Simulation summary

[B3LYP-D4/C-PCM with no outer waters] [Y(C2H3O2)(H2O)6]2+ cation in aqueous media, dodecahedral, singlet, ligand bound by 2 carboxyl O; ligand, in any protonation state: acetate: shortest Y–O bond distance to the ligand's carboxyl O = 2.367 Å, longest Y–O(carboxyl) bond length = 2.401 Å, shortest Y–O(aqua) bond length = 2.390 Å, greatest yttrium–oxygen bond length to an aqua ligand = 2.426 Å